When CrS2 (Pa-3) is calculated with vdW-DF2, the density of states within about 0.4 eV of the Fermi energy is 0.252 states/eV per atom, the spin polarization near the Fermi level is -24.97 % and the maximum site-projected spin moment is 2.446 Bohr magnetons.
We ran DFT-PBEsol on La2FeO4 (I4/mmm) and found that its calculated density is 7.269 g/cc, its average distance from each atom to its closest neighbor is 2.131 Å, its unit-cell parameter a is 3.756 Å, its unit-cell edge length c is 12.88 Å and its average bond length from Fe to its 4 closest atoms is 1.878 Å.
When ordered Zr0.5Ti0.5S2 (P2/m) is calculated with r²SCAN+D3(BJ), the CBM effective mass is 0.61 m₀.
We ran N12 on Nb2Fe (I4/mmm) and found that its density of states within about 0.2 eV of the Fermi energy is 0.898 states/eV per atom, its mean carrier speed at the Fermi energy is 3.375 10⁵ m/s, its spin polarization near the Fermi level is 38.84 % and its maximum site-projected spin moment is 1.198 Bohr magnetons.
When a (111) slab of cubic CeO2 (film thickness 9.3 Å) is calculated with CHGNet 0.3.0 (machine-learned potential), the surface energy per unit area is 0.6 J/m2. Measurements on CeO2 (Fm-3m) find a mean surface energy of 0.86 J/m² (surface enthalpy, hydrated surface, averaged over facets, calorimetry on nanoparticles).
When Ta4Nb2VC7 (R3m) is calculated with DFT-PBEsol, the bulk elastic modulus is 332 GPa.
We ran SG4 on In5AlN5As (P1) and found that its density of states within about 0.4 eV of the Fermi energy is 0.071 states/eV per atom.
We ran DFT-r2SCAN on the neutral germanium vacancy (site 6 of 6) in Sn4Ge3 (P1) (28-atom simulation cell, Sn-rich chemical potentials) and found that its formation enthalpy is 2.1 eV.
We ran DFT-PBEsol on Mg2SnSiAs4 (I-4) and found that its Debye temperature from elastic wave velocities is 276.6 K.
We ran DFT-PBEsol on Ti4Co2Al5 (P2/m) and found that its bulk elastic modulus is 126 GPa.
We ran DFT-PBEsol on a neutral Rh vacancy in MnRhNiGa (F-43m) (32-atom cell, from the pure elements) and found that its formation enthalpy is 1.0 eV.
When the (101) surface of La5AgIn4 (P4/mmm) (10.9 Å film) is calculated with DFT-PBEsol, the density of states within about 0.2 eV of the Fermi energy is 1.187 states/eV per atom.
When the neutral sulfur vacancy (next to 3 Hg and 1 Zn) in CdHg6ZnS8 (P-42m) (32-atom host supercell, chemical potentials taken from the elemental phases) is calculated with DFT-HSE06 (remark: doubtful: it includes the strain energy of another functional's geometry), the formation enthalpy is 1.8 eV.
We ran DFT-HSE06 on the neutral arsenic vacancy (site 3 of 5) in GaAl5PAs5 (Pmm2) (24-atom supercell) and found that its computed maximum gap around the Fermi energy is 0.920 eV and its computed E_gap (HOMO-LUMO) is 0.000 eV.
When Ag substituting for Mg in Mg2Cu3P (P63/mmc) (1 in 12) is calculated with DFT-r2SCAN, the unit-cell parameter a is 4.977 Å, the unit-cell edge length c is 7.721 Å, the mean dopant-site bond length (CN = 16) is 2.899 Å and the change in average atomic volume is -0.191 %.
When the neutral indium vacancy in Au3In (Pm-3m) (32-atom supercell) is calculated with DFT-r2SCAN, the mean outward relaxation of the nearest neighbours around the defect is -0.071 Å and the largest host-atom relaxation distance is 0.071 Å.
We ran HISS on germanium incorporated on the aluminum sublattice in A15 V3Al (x_Ge = 25%) and found that its density of states within about 0.4 eV of the Fermi energy is 0.473 states/eV per atom, its spin polarization near the Fermi level is -33.16 %, its cell spin magnetic moment is 7.62 Bohr magnetons and its maximum site-projected spin moment is 0.510 Bohr magnetons.
When germanium incorporated on the tin sublattice in Pb4SnSeTe4 (R-3m) (1 out of 4) is calculated with SevenNet-l3i5 (machine-learned potential), the energy of substitution is 0.5 eV.
When FeCo3Ni8 (P-31m) is calculated with DFT-r2SCAN, the magnetic moment per atom is 1.2 μB/atom.
When CrPt6Ga (P4/mmm) is calculated with r²SCAN-L, the density of states within about 0.4 eV of the Fermi energy is 0.929 states/eV per atom, the spin polarization near the Fermi level is 39.38 % and the maximum site-projected spin moment is 3.002 Bohr magnetons.
We ran MACE-MPA-0 (machine-learned potential) on Fe5GaAl4 (P4/mmm) and found that its average volume per atom is 12 Å^3/atom.
We ran DFT-PBEsol on UCu2Ge2 (I4/mmm) and found that its density of states within about 0.4 eV of the Fermi energy is 1.381 states/eV per atom, its spin polarization near the Fermi level is 72.38 % and its maximum site-projected spin moment is 2.140 Bohr magnetons. As measured, it has an ordered moment of 1.6 μB (ThCr2Si2 type, for U).
We ran SevenNet-0 (machine-learned potential) on CoNi3Cu3 (R3m) and found that its bulk elastic modulus is 181 GPa.
When a (010) slab of double perovskite Sr2InNbO6 (P21/c) (film thickness 5.8 Å) is calculated with r²SCAN+D3(BJ)-ATM, the computed direct band gap is 3.394 eV.
When SrCaCu4O6 (Pmm2) is calculated with DFT-r2SCAN (remark: doubtful: it includes the strain energy of another functional's geometry), the SrCu2O3–CaCu2O3 mixing energy (Pmmn endmembers as reference) is 2.889 meV/atom.
When a (100)-oriented slab of LaZnGa3 (around 9 Å in thickness) is calculated with MVS, the electron work function is 4.2 eV.
We ran DFT-HSE06 on a (110) slab of B4CO4 (I-4) (film thickness 12.1 Å) and found that its computed electronic band gap is 5.7 eV.
We ran DFT-PBEsol on Ti2Nb3N5 (I4/mmm) and found that its frequency of the lowest Γ-point optical mode (negative values denote imaginary frequencies) is 107.0 cm-1.
When a (110) film of La2Ti2O7 (about 12 Å thick (on the ordered crystal's own axes)) is calculated with DFT-HSE06, the ionization potential is 7.1 eV.
We ran DFT-r2SCAN on Zr substituting for Hf (site 1 of 2) in Hf2TaNb3N6 (P3m1) (1 in 8) (remark: doubtful) and found that its energy of substitution is 0.0 eV.
When the (100) surface of Ti2Co2Cu (P4/mbm) (13.3 Å film) is calculated with DFT-r2SCAN, the average distance from each atom to its closest neighbor is 2.420 Å, the z_max − z_min of the slab's atomic positions is 11.98 Å and the shortest interatomic distance d_min is 2.323 Å.
We ran PET-MAD-S 1.6 (machine-learned potential) on the (100) surface of Cu2AlBSe4 (I-4) (10.8 Å film) and found that its surface energy per unit area is 0.9 J/m2.